* hexagonal ordered W₀.₅Mo₀.₅Te₂ [P6̄m2], As_Te center (next to 3 W), 1 of 16 replaced: PET-MAD-S 1.6 (machine-learned potential) (remark: doubtful: it includes the strain energy of another functional's geometry) energy of substitution 0.2 eV
* orthorhombic TaWSi₄ [Cmmm], Nb_Ta center, 1 of 6 replaced: PET-OMAD-S (machine-learned potential) energy of substitution -0.3 eV
* rhombohedral ordered Sn₀.₅Ge₀.₅ [R3̄m], Sb_Sn center, 1 of 14 replaced: r2SCAN (remark: doubtful: it includes the strain energy of another functional's geometry) energy of substitution 0.0 eV
* γ-CuCl, Br_Cl center, 1 of 16 replaced: PBEsol energy of substitution 0.2 eV
* ScInN2 [Pmm2], Pb substituting for In (site 1 of 3), 1 in 6: PET-MAD-S 1.6 (machine-learned potential) energy of substitution 2.1 eV
* tetragonal BaSrTa₂O₆ [P4/mmm], N_O center (site 1 of 3), 1 of 24 replaced: r2SCAN (remark: doubtful) energy of substitution 1.8 eV
* trigonal ordered Si₀.₅Ge₀.₂₅Sn₀.₂₅ [P3m1], Sb_Sn center (site 2 of 2), 1 of 8 replaced: optB88-vdW energy of substitution 0.5 eV
* trigonal WMoS₂Te₂ [P3m1], As_Te center (next to 3 W), 1 of 8 replaced: r2SCAN+rVV10 (remark: doubtful: it includes the strain energy of another functional's geometry) energy of substitution 0.4 eV
* tetragonal In₂AlSb₃ [I4̄m2], Pb_Al center, 1 of 5 replaced: r2SCAN+D3(BJ) (remark: doubtful: it includes the strain energy of another functional's geometry) energy of substitution 1.1 eV
* cubic In [Im3̄m], Zn_In center, 1 of 32 replaced: PET-OMat-S (machine-learned potential) energy of substitution 0.3 eV
* Hf₃S₂Se₂Te₂, As_Te center in a sheet, 1 of 6 replaced: PBEsol energy of substitution 0.9 eV
* rhombohedral Si [R3̄m], Ga_Si center, -2.4% biaxial strain in the (111) plane, 1/32 doping: PW91 (remark: doubtful: it includes the strain energy of another functional's geometry) energy of substitution 0.6 eV
* perovskite KMgF3 [Pm-3m], Rb substituting for K, 1 in 7: PET-OMat-S+D3(BJ) (machine-learned potential) energy of substitution 0.2 eV
* cubic K₂NaAlF₆ [Fm3̄m], Ag_Na center, 1 of 4 replaced: r2SCAN energy of substitution 4.5 eV
* nitratine (NaNO₃) [R3̄c], Li_Na center, 1 of 8 replaced: PBE (remark: doubtful: it includes the strain energy of another functional's geometry) energy of substitution 0.0 eV
* orthorhombic Sb₂SSeI₂ [Pmn2₁], Si_Sb center (3-fold site), 1 of 8 replaced: SevenNet-0 (machine-learned potential) (remark: doubtful: it includes the strain energy of another functional's geometry) energy of substitution 0.3 eV